First-principles data

ordered Hg0.4Zn0.6S0.4Se0.6 in Imm2, No. 44 by PET-OMat-S (machine-learned potential) (remark: without LO-TO splitting) → highest Γ-point phonon frequency 278 cm-1
CrPd6In in P4/mmm, +1.5% uniaxial strain along [100] by CHGNet 0.3.0 (machine-learned potential) → energy difference ΔE with respect to the unstrained lattice 0.447 meV per atom, σ_uniaxial (tensile > 0) 0.571 GPa
WPt5 in P4/mmm, No. 123, at 20 GPa by WC → DOS within ~0.2 eV of E_F 1.103 states/eV per atom
ordered MgS0.6Te0.4 in Immm, No. 71 by PBEsol → shear modulus (VRH average) 42.03 GPa, aggregate Young's modulus Y (VRH) 103.1 GPa, polycrystalline Poisson's ratio ν (Hill average) 0.227, longitudinal wave velocity of the polycrystalline aggregate 5.599 km s⁻¹, polycrystalline transverse sound velocity 3.328 km s⁻¹
Ta3Si5Ge in C2 by PBEsol → formation energy -0.53 eV per atom
Pd3Al5 in Pmmm, No. 47 by PBEsol → lowest q = 0 optical phonon frequency ν_opt (minus sign if imaginary) 53.32 cm-1
Ba2CdN2 in I4/mmm by PET-OMAD-S (machine-learned potential) → V/N 23.5 Å³/atom
BaAg2AlSe4 in I-42m, No. 121 by PBEsol → V/N 25.0 Å³/atom
BaAgSn6 in P4/mmm, No. 123 by PBEsol → calculated bandgap energy 0.00 eV
Ga4AlBP4Sb2 in Cm, No. 8 by HSEsol → calculated smallest direct gap 1.588 eV, hole effective mass (harmonic mean over directions) 0.206 m_0
C2H9N4Te4P in Cc, No. 9 by HSE06+D3(BJ) → calculated smallest direct gap 1.673 eV, hole effective mass (harmonic mean over directions) 0.869 m_0
GeBi2Se2Te2 in R-3m, No. 166, at 2 GPa by PBEsol → V/N 26.4 Å³/atom
Ta2Cu3 in I4/mmm, No. 139 by PET-OMat-S (machine-learned potential) → formation energy 0.11 eV per atom
Ca3LaSe4 in Cmmm, -2.25% uniaxial strain along [010] by LDA → calculated bandgap energy 0.00 eV
Sc2CI2 in P-3m1, No. 164, -1.5% (0001) biaxial strain by HSE06+D3 → V/N 22.7 Å³/atom
Pt3Rh3Al2 in Pmmm, No. 47 by LDA → formation energy -0.60 eV per atom